DFT results

Q: What does PET-OMat-S (machine-learned potential) give for Be3 S6 Se1 Zn4 in R3m, rhombohedral?
A: The frequency of the lowest Γ-point optical mode (negative values denote imaginary frequencies) is 42.65 cm⁻¹.

Q: What does MACE-MPA-0 (machine-learned potential) give for CdHgZnTe3 in P3m1?
A: The frequency of the lowest Γ-point optical mode (negative values denote imaginary frequencies) is 23.46 cm⁻¹.

Q: What does PET-OMat-S (machine-learned potential) give for intermetallic FePd$_3$Ni$_4$ in I4/mmm, tetragonal?
A: The frequency of the lowest Γ-point optical mode (negative values denote imaginary frequencies) is 112.0 cm⁻¹.

Task: estimate the PET-OMat-S (machine-learned potential) result for intermetallic AuPd$_2$CoSn$_2$ in P3m1, trigonal.
Answer: frequency of the lowest Γ-point optical mode (negative values denote imaginary frequencies) 61.94 cm⁻¹